Calculated properties

| formula | case | method | remark | bulk-to-free-surface segregation energy of an interstitial solute, bulk WSi2 to TiN fracture surface (negative ⇒ segregation favoured) [eV] |
|---|---|---|---|---|
| tetragonal WSi2(110)/TiN(111) CSL heterointerface (Ti-terminated TiN) with interstitial B | 1 solute per 0.71 nm², 4:9 surface unit cell match, twist angle 0.2°, TiN strain 1.2% and 0.4% | DFT (r2SCAN) | not checked against measurements; an idealized interface, with no sites tried inside the TiN; the conductor would break within itself first | -2.00 |